First-principles data

rhombohedral Bi (R-3m), (11-20) slab, 13.7 Å thick layer | PBE+D3(BJ) (remark: doubtful: it includes the strain energy of another functional's geometry) | specific surface energy 0.63 J/m^2; vs measured: Bi (phase not stated): mean surface energy = 0.5 J/m² (513 K)
Ga2AlRh3Th3 (Amm2) | LDA | density of electronic states g(E) within roughly 0.4 eV on either side of the Fermi level 0.655 states/eV per atom
ZnCd2Te3 (Imm2) | bond-order (force field) | average volume per atom 31.7 Å3/atom
Sc3ThAs4 (Pm-3m), substitutional Ta impurity at the Th site (TaTh), 1-in-4 replacement | r2SCAN | ΔE_sub 1.72 eV
Hf2CO (R-3m), neutral Hf vacancy (VHf), 28-atom simulation cell, with respect to the elemental phases | MACE-MPA-0 (machine-learned potential) | defect formation enthalpy ΔH_f 2.48 eV
NbSe2 (P63/mmc), ultrathin sheet, 4-layer stack | PBE+D3(BJ) | average nearest-neighbor distance ⟨d_NN⟩ 2.594 angstrom | out-of-plane distance between the outermost atoms 21.77 angstrom | avg. interlayer spacing 6.127 angstrom
InBN2 (Cm) | LDA | average volume per atom 11.1 Å3/atom
LaTaN2F2 (Cmc21) | PBE | average volume per atom 15.0 Å3/atom
Mo3Ta2HfC6 (Pm) | LDA | density of electronic states g(E) within roughly 0.4 eV on either side of the Fermi level 0.406 states/eV per atom
ordered W0.5Mo0.5S1.5Te0.5 (P3m1), neutral Te-on-S antisite (TeS) (site 1 of 3), calculated in a cell of 24 atoms | PBE+D3(BJ) | mean outward NN displacement Δr around the defect 0.068 angstrom | maximum host-atom displacement Δr_max 0.075 angstrom
ordered ScGa0.5Al0.5Se3 (R3) | PET-OMAD-S (machine-learned potential) | bulk modulus B_0 72 GPa
β-Lu2Si2O7, (110) slab, 15.9 Å thick layer | PBE | E_vac − E_CBM 2.47 eV
rutile HfO2, (100) slab, 12.1 Å thick layer | HSE06@PBE | E_vac − E_VBM 8.96 eV
ordered Mg0.5Zn0.5Ga1.5Al0.5O4 (R3m) | SevenNet-l3i5+D3(BJ) (machine-learned potential) | formation enthalpy -2.24 eV per atom
Co3Mn (Pm-3m) | MEAM (force field) | average volume per atom 11.2 Å3/atom
NbZrF6 (Fm-3m), neutral Nb vacancy (VNb), 32-atom simulation cell, with respect to the elemental phases | PBE | defect formation enthalpy ΔH_f -2.39 eV